At the HSE06 level, trigonal Ag3P2S8 [P-3m1] shows a largest absolute integrated magnetization in any Ag atomic sphere of 0.27 μ_B and a largest absolute integrated magnetization in any S atomic sphere of 0.20 μ_B.
At the r2SCAN level, tetragonal scandium titanium germanide ScTiGe [P4/nmm] shows a Drude plasma energy ħΩ_p of 1.84 eV, an RMS Fermi velocity of 1.97 ×10⁵ m/s, a product of electrical resistivity ρ and carrier mean free path λ of 31.1 ×10⁻¹⁶ Ω m², a smallest principal plasma frequency of 1.35 eV, a largest principal plasma frequency of 2.05 eV and a resistivity–mean free path product along the best axis of 25.8 ×10⁻¹⁶ Ω m².
At the r2SCAN level, orthorhombic hafnium niobium antimonide HfNb2Sb [Cmcm] shows a density of states at the Fermi level with spin-orbit coupling of 0.53 per eV per atom.
At the r2SCAN level, orthorhombic intermetallic Mg6Ni5 [Immm] shows a lightness (L*) of 77, an a* (CIELAB colour) of 9, a b* value of 8 and a C*_ab of 12.
According to r2SCAN, monoclinic yttrium aluminum germanide Y4AlGe4 [C2/m] has an electric field gradient V_zz at Al of -2.24 ×10²¹ V/m², a (V_xx − V_yy)/V_zz at the Al site of 0.33, a magnitude of the Al quadrupole coupling constant of 7.95 MHz and a highest NQR transition frequency for Al of 2.34 MHz.
At the HSE06 level, triclinic C12H20N14Ni [P-1] shows a computed minimum direct band gap of 3.31 eV.
At the r2SCAN level, triclinic PdAgCl2F4 [P-1] shows an elastic tensor component C45 of -1.8 GPa, an elastic tensor component C46 of -8.6 GPa and an elastic tensor component C56 of 3.5 GPa.
At the r²SCAN shifted to the HSE06 gap level, CaAuF6 [P-1] shows a computed excess of the optical onset over the energy gap of 0.04 eV, an E_onset (direct absorption, α = 10/μm) of 2.52 eV, a direct contribution to the absorption coefficient at 589 nm of 0.00 per μm and a maximum theoretical PV efficiency for a 0.5-micrometer-thick absorber (direct absorption only) of 7.5 %.